Simulation summary

crystal & space group & system & theory & result & measured \\
\hline
AgIn intermetallic & #164 & - & DFT-PBEsol & density ρ 9.013 g/cm³; average nearest-neighbor distance 2.870 Å; a-axis lattice constant 3.191 Å; lattice parameter c 9.303 Å; mean distance between the indium site and the 12 closest atoms 3.130 Å & - \\
CaMg2Bi2 intermetallic & #164 & pressurized to 2 GPa & HSE06@PBE & calculated VBM–CBM gap 1.1 eV & - \\
CsCl-type PdCa & #221 & - & DFT-PBEsol & VRH Poisson's ratio 0.351; aggregate compressional wave velocity VP 3.966 km s⁻¹; aggregate shear-wave velocity VS 1.898 km s⁻¹; Debye temperature derived from elastic moduli 231.1 K & - \\
aluminum nitride (AlN) & - & biaxial ε∥ = +3%, (0001) plane & LDA (VWN) & calculated VBM–CBM gap 3.6 eV & unstrained AlN (2H, P63mc): band gap = 6.2 eV (300 K) \\